DFT results

| Compound | Symmetry | System | Method | Remark | Result |
|---|---|---|---|---|---|
| trigonal ordered CdSe0.5Te0.5 | No. 156 | under biaxial strain of -0.5% in the (11-20) plane | PET-MAD-S 1.6 (machine-learned potential) | - | atomic volume 31.9 A^3/atom |
| trigonal TiCr3Al2C2 | No. 156 | - | LAK | - | near-Fermi-level density of states (DOS, window half-width ≈ 0.2 eV) 0.494 states/eV per atom |
| WMoSe4 | P-6m2 | -2.25% uniaxial strain along [0001] | PBE+D3(BJ) | - | min. optical phonon freq. at Γ (imag. as negative) 33.10 cm⁻¹ |
| trigonal HfSSe | No. 156 | under biaxial strain of -1.5% in the (0001) plane | r2SCAN+D3(BJ) | - | hole eff. mass (directional harmonic avg.) 0.271 m_0; E(ε) − E(0) 5.917 meV per atom; average of the two in-plane principal stresses (tension taken as positive) -2.639 GPa |
| rhombohedral NbCu | No. 166 | - | SevenNet-0 (machine-learned potential) | without LO-TO splitting | maximum zone-center phonon frequency (no LO-TO splitting) 189 cm⁻¹ |
| CoTe2 | - | two-dimensional crystal, biaxially strained in plane by -1% | MS2 | - | near-Fermi-level density of states (DOS, window half-width ≈ 0.2 eV) 0.409 states/eV per atom |
| ferroelectric LiNbO3 | - | uniaxial [0001] strain of +2.4% | PBE | - | hole eff. mass (directional harmonic avg.) 2.056 m_0; E(ε) − E(0) 3.331 meV per atom; uniaxial stress (tension positive) 4.372 GPa |
| Heusler LiNi2Sn | - | at the lattice parameters of MnNi2Sn | TPSS | - | near-Fermi-level density of states (DOS, window half-width ≈ 0.2 eV) 0.651 states/eV per atom; average band velocity magnitude at EF 5.153 10⁵ m/s; maximum local spin moment 0.000 μ_B |
| Fe13Sn3 | Pm-3m | at 2.5 GPa | PBEsol | - | near-Fermi-level density of states (DOS, window half-width ≈ 0.4 eV) 0.894 states/eV per atom; near-EF spin polarization -23.28 %; maximum local spin moment 2.600 μ_B |
| trigonal HfTiSSe3 | No. 156 | - | PBE+D3(BJ) | - | formation energy -1.30 eV atom⁻¹ |
| monoclinic Sr4V3O10 | No. 12 | - | PBE+U | - | a-axis length 5.602 Å; length of lattice vector b 5.618 Å; c 14.10 Å; lattice angle β of the conventional cell 101.2 ° |
| trigonal ordered Mg0.25Cd0.75Te | No. 156 | - | PBE0@PBE | - | calculated lowest direct bandgap 2.283 eV |